First-principles data

| Compound | System | Method | Remark | Result |
|---|---|---|---|---|
| F-terminated Si0.5Ge0.5(100)-(2×1) with one F per dimer atom | etch step F2(g) → F (on a further Ge and a further Si) + F (on the site's neighbour Si), with the surface's Ge-Si parted (the first reaction of F2 near the Ge-Si back bond of (*Ge)(*Si)(*SiF)GeF), at a site with one Ge that starts bonded to F at 1.75, Si at 2.40, Si at 2.47 and Ge at 2.44 Å, 1.22 nm² cell | RPBE//r2SCAN+rVV10 | r2SCAN+rVV10 missed its lab check on barriers; another bond may react more easily; one random arrangement of the alloy; the saddle may be that of another motion | forward barrier from the adsorbed state -0.08 eV; ETS (relative to separated reactants) 0.11 eV; reverse activation energy 5.87 eV; overall energy barrier (largest rise from any state to a later one) 0.19 eV |
| hydroxylated wz-ZnO ((10-10)) with surface densities of 3.0 terminal OH, 3.0 bridging OH and 3.0 H2O per nm² | reaction O-H* + Si2Cl6 → O-Si(SiCl3)Cl2* + HCl (first ligand exchange; SiCl3 = trichlorosilyl), 1.34 nm² cell | RPBE//r2SCAN+rVV10 | r2SCAN+rVV10 missed its lab check on barriers; a barrierless path may exist; a lower path may exist; a more strongly bound state lies off this path | Ea (relative to the adsorbed state) 0.28 eV |